Within r2SCAN, Cs2PtTeO6 (P-3m1) (at 300 K) is found to have a median vg (heat carriers, lowest-κ direction) of 1.2 km s⁻¹ and a median phonon scattering time for heat-carrying modes in the direction of poorest heat conduction of 4.4 ps.